| Compound | Symmetry | Theory | Mass density [g/cm^3] | Energy relative to competing phases [meV atom⁻¹] | Cohesive energy [eV/atom] | Electronic density of states at the Fermi level N(EF) [per eV per atom] |
|---|---|---|---|---|---|---|
| NiIr4 | I4/m | r2SCAN | 20.23 | 17 | 6.62 | 1.01 |